1. aqueous reaction Si(NH2)F2-NHSiH3 + F⁻ + NH4⁺ (Si–N cleavage, silicon nitride cluster model), 3 further explicit waters, etchant at 1 mol/L, its parts already together, associative path: ωB97M-V/SMD//B3LYP-D4 (remark: this method missed its lab check; the vibrations don't confirm a saddle) E_el(TS1, Si-F formation) − E_el(separated reactants) -27.7 kJ mol⁻¹
2. the aqueous oxidation of the Si-Si bond of Si(OSiH3)(SiH3)(OH)-SiH3 (a cluster model of silicon with oxygen) by peracetic acid, 3 further explicit waters, etchant at 1 mol/L, multistep oxidation: ωB97M-V/SMD//B3LYP-D4 (remark: this method missed its lab check; no saddle was found, so a constrained structure stands in for it) E_el(TS1, Si-O formation) − E_el(separated reactants) -3.0 kJ mol⁻¹
3. the aqueous oxidation of the Si-Sb bond of SiF3-SbH2 (a cluster model of antimony-doped silicon) by HO2⁻, 3 further explicit waters, etchant at 1 mol/L, multistep oxidation: ωB97M-V/SMD//B3LYP-D4 (remark: this method missed its lab check; no saddle was found, so a constrained structure stands in for it) E_el(TS1, Si-O formation) − E_el(separated reactants) -25.0 kJ mol⁻¹
4. Si-Si cleavage by NH2O⁻(aq) in silicon modeled as the SiH3-SiH3 cluster, 3 further explicit waters, etchant at 1 mol/L, associative path: ωB97M-V/SMD//B3LYP-D4 (remark: this method missed its lab check; no saddle was found, so a constrained structure stands in for it) E_el(TS1, Si-O formation) − E_el(separated reactants) -32.8 kJ mol⁻¹